First-principles data

vdW-DF3-opt1 predicts that Y2C3N6 (C2/m) has a CBM effective mass of 0.79 m_0.
MS1 predicts that BeIn2SiN4 (I-42m) has a CBM effective mass of 0.20 m_0.
DFT-LDA predicts that Sr2NCl (R-3m) has a CBM effective mass of 0.54 m_0.
HSE gives Mg3LuAl2N3O3 (C2/m) a CBM effective mass of 0.29 m_0.
GGA-PBEsol predicts that PbZrO3 (lead zirconium oxide) (P21/m) (+1.2% uniaxial deformation along [010]) has a CBM effective mass of 0.59 m_0.
r²SCAN+rVV10 predicts that CF2OS (P21/c) has a CBM effective mass of 3.13 m_0.
r²SCAN+rVV10 predicts that ZrSn2PtS8 (zirconium tin platinum sulfide) (P3m1) has a CBM effective mass of 0.66 m_0.
GGA-PBEsol gives KPH (P1) (+3% uniaxial strain along [100]) a CBM effective mass of 0.50 m_0.